Crystal	Symmetry	System	experimental value	Theory	Result
YGa2BN4	Pm	-	-	mBJ	conduction-band effective mass 0.31 m0
Cu2ScAlO4	P2/m	-	-	SevenNet-l3i5+D3(BJ) (machine-learned potential)	arithmetic mean of the Voigt and Reuss shear moduli 54.66 GPa; Hill-averaged Young's modulus 147.1 GPa; Hill-averaged Poisson ratio 0.346; longitudinal acoustic velocity (polycrystalline average) 6.928 km s⁻¹; transverse wave speed c_T in a polycrystalline solid 3.365 km s⁻¹; Debye temperature derived from elastic moduli 501.5 K
NbMo	Cmm2	(001)-plane biaxial strain: -1%	-	LAK	density of states within about 0.2 eV of the Fermi energy 0.655 states/eV per atom
tin monoxide	F-43m	-	-	rev-vdW-DF2	energy relative to the Cmc21 phase 361.4 meV atom⁻¹
W4S5Se3	P3m1	-	-	PBE+D3(BJ)	V/N 18.3 Å^3/atom
Ga3PAs2	P3m1	ordered P3m1 structure with 17% unlike-atom pairs	-	PBEsol	energy relative to the P3m1 ordering with 33% unlike pairs 0.001 meV atom⁻¹
InGaO3	R32	-	InGaO3 (β-Ga2O3 type, C2/m): band gap 3.3 eV (approximate)	PBE	calculated direct band gap 1.891 eV
Zn4SSeTe2	Pm	external pressure of 1.5 GPa	-	MACE-MPA-0 (machine-learned potential)	V/N 24.9 Å^3/atom